DFT results

Formula; Symmetry; Case; Functional; Remark; Result
alpha-quartz SiO2; P3221; B on Si's site, net spin 2 μB at charge +1 and 1 μB at charge 0, in a metastable form at charge +1; r2SCAN meta-GGA; "the same atoms are lower as another defect; one charge would lose its carrier to a band; one vibration describes it poorly; from an extrapolated curve; such values missed their lab check"; HR factor, q = +1, starting at the q = 0 geometry 13
monoclinic HfO2; -; S on the O site, on the O site with 3 Hf neighbours at a mean 2.08 Å, net spin 0 μB at charge +6 and 1 μB at charge +5, in a metastable form at charge +6; HISS; "it has rearranged away from the named sites; the same atoms are lower as another defect; one charge is never the lowest (negative U); an unsure charge correction; one vibration describes it poorly; such values missed their lab check"; "HR factor, q = +6, starting at the q = +5 geometry 67; effective vibrational energy ħΩ of the charge +6 state along the +6/+5 configuration coordinate 37 meV; HR factor, q = +5, starting at the q = +6 geometry 74; effective vibrational energy ħΩ of the charge +5 state along the +6/+5 configuration coordinate 36 meV"